We ran DFT (LDA) on Y2ScAlN4 in C2/m and found that its cell volume per atom is 11.8 Å³ per atom.
We ran DFT-PBEsol on CsK3S2 in P-4m2 and found that its density ρ is 2.450 g/cm^3, its average nearest-neighbour interatomic distance is 3.238 Å, its cell length a is 5.321 Å, its unit cell dimension c is 7.524 Å and its mean distance d_avg of the 4 nearest atoms from the K site is 3.238 Å.
We ran DFT-HSE06 on Ba3Al2O6 (barium aluminum oxide) in I4/mmm, tetragonal (remark: doubtful: it includes the strain energy of another functional's geometry) and found that its E_form is -2.88 eV atom⁻¹. Measurements on Ba3Al2O6 (Pa-3) find a formation enthalpy of -845.58 kcal/mol (298 K).
When intermetallic AgZnBi in C2/m, monoclinic (under biaxial strain of -1.2% in the (010) plane) is calculated with PET-OMat-S (machine-learned potential), the energy difference ΔE with respect to the unstrained lattice is 1.333 meV/atom and the mean in-plane stress σ∥ (positive = tensile) is -0.816 GPa.
We ran PET-OMAD-S (machine-learned potential) on Pd2Ge3 in P63/mmc (remark: without LO-TO splitting) and found that its top zone-centre optical mode is 214 cm-1.
When Sr3MnO in Pm-3m is calculated with vdW-DF2 (remark: doubtful), the spin polarisation near the Fermi level is -46.71 %.
We ran DFT-PBEsol on InGaZnO4 (indium gallium zinc oxide) in R3m, rhombohedral and found that its cell length a is 3.318 Å, its unit cell dimension c is 25.80 Å, its density ρ is 6.359 g/cm^3 and its average nearest-neighbour interatomic distance is 1.985 Å. In the lab, InGaZnO4 (amorphous) shows a density of 5.9 g/cm³ (film, X-ray reflectivity).
When CuCr5Se8 (copper chromium selenide) in F-43m, cubic (under biaxial strain of +1.2% in the (001) plane) is calculated with DFT-r2SCAN, the density ρ is 5.486 g/cm^3, the average nearest-neighbour interatomic distance is 2.450 Å, the shortest bond length from Cr to its first coordination sphere is 2.441 Å, the distance from chromium to the furthest atom in its first coordination sphere is 2.561 Å and the lattice strain Δd/d0 of the (001) planes is -2.041 %.
We ran DFT-r2SCAN on intermetallic RuCu3Al4 in P4/mmm, tetragonal and found that its cell volume per atom is 13.0 Å³ per atom.
When intermetallic Ni8Ga in I4/mmm, tetragonal is calculated with DFT-r2SCAN, the density ρ is 9.252 g/cm^3, the average nearest-neighbour interatomic distance is 2.453 Å, the cell length a is 7.422 Å, the unit cell dimension c is 3.514 Å and the mean distance d_avg of the 12 nearest atoms from the Ni site is 2.476 Å.
When Sc3InO6 (scandium indium oxide) in R3, rhombohedral is calculated with SevenNet-l3i5 (machine-learned potential), the second-order elastic constant C44 is 72.25 GPa, the VRH Poisson's ratio is 0.316, the longitudinal wave speed cL in a polycrystal is 7.470 km/s, the vt (polycrystal) is 3.874 km/s and the Debye temperature derived from elastic moduli is 559.2 K.
When MgAlInSiO6 in R3, rhombohedral is calculated with MACE-MPA-0 (machine-learned potential), the cell volume per atom is 9.9 Å³ per atom.
We ran DFT-r2SCAN on Ge2Si5C in P3m1, trigonal (at 12 gigapascals) and found that its density of electronic states g(E) within roughly 0.2 eV on either side of the Fermi level is 0.100 states/eV per atom.
When Cs2MgCdAg2S4 in C222, orthorhombic is calculated with MGGAC (remark: doubtful), the orientationally averaged effective hole mass (harmonic average) is 1.069 mₑ.
We ran DFT-r2SCAN on ZnCdTaN3 (zinc cadmium tantalum nitride) in Cm, monoclinic and found that its median optical transition energy is 6.252 eV.
When monoclinic ScOF in P21/c (+2% biaxial strain in the (001) plane, other dimensions held) is calculated with PET-OMat-S+D3(BJ) (machine-learned potential), the energy difference ΔE with respect to the unstrained lattice is 9.892 meV/atom and the mean in-plane stress σ∥ (positive = tensile) is 6.530 GPa.
We ran DFT-r2SCAN on In2Ga2Al2SbN5 in C2 and found that its mean distance d_avg of the 4 nearest atoms from the Sb site is 2.515 Å.
When C18H10Cl2N2 in P21/c, monoclinic is calculated with vdW-DF3-opt2, the computed bandgap energy is 2.08 eV.
We ran DFT (LDA) on WPt2S4Se2 in P3m1, trigonal and found that its density of electronic states g(E) within roughly 0.2 eV on either side of the Fermi level is 0.131 states/eV per atom.
When CaSn2Se3 (calcium tin selenide) in P-3m1, trigonal is calculated with SevenNet-0 (machine-learned potential), the bulk modulus is 50 GPa.
We ran HSE12 on LiAgGe2 (lithium silver germanide) in P-6m2, hexagonal and found that its average electron effective mass is 0.44 mₑ.
We ran optPBE-vdW on intermetallic MnCo5Al6 in Cmmm, orthorhombic (remark: doubtful: it includes the strain energy of another functional's geometry) and found that its E_form is -0.53 eV atom⁻¹.
We ran DFT-r2SCAN on ordered Mg0.8Zn0.2Se in R-3m, rhombohedral and found that its cell volume per atom is 20.1 Å³ per atom.
When Tl2HCl in P4/mmm, tetragonal is calculated with rVV10 (remark: without LO-TO splitting), the top zone-centre optical mode is 135 cm-1.
We ran vdW-DF-cx on WVS4 (tungsten vanadium sulfide) in Cm, monoclinic and found that its computed bandgap energy is 0.00 eV.
We ran PBEsol+D3(BJ) on SbGaS2Se in Cmc21 and found that its orientationally averaged effective hole mass (harmonic average) is 0.964 mₑ.
When CO2 in P42/mnm, tetragonal (at 1.5 gigapascals) is calculated with MS2, the average electron effective mass is 0.73 mₑ.
When Mg2Zn4Se5Te in Cm, monoclinic is calculated with DFT (LDA), the orientationally averaged effective hole mass (harmonic average) is 0.298 mₑ.
We ran DFT-PBEsol on Li2AgTaSe2S2 in Fmm2, orthorhombic and found that its cell volume per atom is 23.0 Å³ per atom.
We ran DFT-HSE06 on IrRhZnAl in P42/mmc (remark: doubtful) and found that its density of electronic states g(E) within roughly 0.4 eV on either side of the Fermi level is 0.229 states/eV per atom.
When C10H14O4Pt in P-1 (+0.5% biaxial strain in the (001) plane) is calculated with rVV10, the energy difference ΔE with respect to the unstrained lattice is 0.036 meV/atom and the mean in-plane stress σ∥ (positive = tensile) is 0.118 GPa.
We ran rVV10 on CCl2F3I in Cmce, orthorhombic (remark: doubtful) and found that its average electron effective mass is 3.38 mₑ.